pentatitanium trisilicide in P63/mcm (0.2 at.% excess Si) was studied in r²SCAN + dilute-defect thermodynamics (remark: this method missed its lab check on diffusion in compounds; uses lower magnetic states in which it wasn't relaxed), where its Q_eff ∥ c (300 °C, Ti antisite-vacancy pair, formation + migration) equals 9.94 eV, its effective E_a of diffusion by the divacancy mechanism at 300 °C, c direction, sum of formation and migration energies equals 6.14 eV, its effective diffusion activation energy, interstitial Si, c direction, 300 °C, including formation and migration contributions equals 2.52 eV and its effective diffusion activation energy, interstitial Ti, c direction, 300 °C, including formation and migration contributions equals 4.28 eV.